Computed values

## bare bixbyite In2O3(111), band of the Mo-Cl stretch of Cl bonded to Mo (one mode per cell) at the reacting site after the step MoO2Cl2 → MoO2Cl* + Cl*, 1.8 nm² cell
r2SCAN+rVV10 results
remark: other bonds also changed, which the equation doesn't show; noisy force constants; the product may have lower forms
longitudinal Cartesian force constant between the bonded atoms: 17.2 eV/Å²